{"compound": "amorphous InGaZnO4 (cooled at 270 K/ps)", "system": "O vacancy (charge +1; the missing O was bonded to 1 In and 2 Zn; nearest metals Zn at 1.9 Å, Zn at 2.0 Å, In at 2.7 Å, Ga at 3.6 Å and Zn at 3.6 Å)", "method": "HSE06 on r2SCAN geometries", "remark": "not checked against measurements; a learned potential made the glass; this form is never the stable one in HSE06", "rms EPR linewidth ΔB_rms (whole pattern, In, Ga and H hyperfine structure) [mT]": 9.4, "residual In, Ga and H hyperfine-induced ESR width without the dominant nucleus (SD of the full spectrum about its centre) [mT]": 7.2, "participation ratio P of the spin distribution (~170-atom cell, whole cell = 1)": 0.044}